DFT-r2SCAN run on 4H-SiC (space group P63mc), S on C's site next to Ti on Si's site, 4H polytype, charge 0, C3v symmetry, atom: the defect's S, with 3 Si and 1 Ti as neighbours finished: on-site force constant along the stiffest axis (all other atoms fixed) = 19.9 eV/Å², on-site force constant along the intermediate principal axis (all other atoms fixed) = 19.5 eV/Å², self-force constant along the softest principal axis with the rest of the lattice frozen = 18.3 eV/Å²
DFT-r2SCAN run on Si-I, copper–aluminum defect pair (Cu_i–Al_Si), charge 0, C3v symmetry, atom: the defect's Al, with 4 Si and 1 Cu as neighbours finished: on-site force constant along the stiffest axis (all other atoms fixed) = 19.0 eV/Å², on-site force constant along the intermediate principal axis (all other atoms fixed) = 7.93 eV/Å², self-force constant along the softest principal axis with the rest of the lattice frozen = 7.66 eV/Å²
DFT-r2SCAN run on sapphire (Al2O3), magnesium–carbon defect pair (Mg_Al–C_O), charge +1, C1 symmetry, atom: the defect's Mg, with 5 O and 1 C as neighbours finished: on-site force constant along the stiffest axis (all other atoms fixed) = 26.1 eV/Å², on-site force constant along the intermediate principal axis (all other atoms fixed) = 13.1 eV/Å², self-force constant along the softest principal axis with the rest of the lattice frozen = 12.0 eV/Å²
DFT-r2SCAN run on β-Si3N4, antisite silicon on the nitrogen sublattice (Si_N), charge +2, C1 but nearly C3 symmetry, atom: the defect's Si, with 1 N and 3 Si as neighbours finished: on-site force constant along the stiffest axis (all other atoms fixed) = 23.6 eV/Å², on-site force constant along the intermediate principal axis (all other atoms fixed) = 19.5 eV/Å², self-force constant along the softest principal axis with the rest of the lattice frozen = 14.7 eV/Å²
DFT-r2SCAN run on α-quartz SiO2 (space group P3221), oxygen–hafnium defect pair (O_i–Hf_Si), charge -2, C1 symmetry, atom: the defect's O, with 1 Si and 1 Hf as neighbours finished: on-site force constant along the stiffest axis (all other atoms fixed) = 36.6 eV/Å², on-site force constant along the intermediate principal axis (all other atoms fixed) = 12.3 eV/Å², self-force constant along the softest principal axis with the rest of the lattice frozen = 4.34 eV/Å²
DFT-r2SCAN run on m-HfO2, nitrogen–tin defect pair (N_i–Sn_Hf), charge +1, C1 symmetry, atom: the defect's N, with 2 O and 2 Hf as neighbours finished: on-site force constant along the stiffest axis (all other atoms fixed) = 26.8 eV/Å², on-site force constant along the intermediate principal axis (all other atoms fixed) = 17.6 eV/Å², self-force constant along the softest principal axis with the rest of the lattice frozen = 13.4 eV/Å²
DFT-r2SCAN run on ordered Hf0.5Zr0.5O2 (space group Pc), hydrogen–strontium defect pair (H_i–Sr_Hf), polar orthorhombic phase, Hf and Zr in alternate (001) planes, charge -1, C1 symmetry, atom: the defect's H, with 1 O, 1 Zr and 1 Hf as neighbours finished: on-site force constant along the stiffest axis (all other atoms fixed) = 45.7 eV/Å², on-site force constant along the intermediate principal axis (all other atoms fixed) = 3.25 eV/Å², self-force constant along the softest principal axis with the rest of the lattice frozen = 1.49 eV/Å², ΔZPE (H − D, harmonic approximation) = 90 meV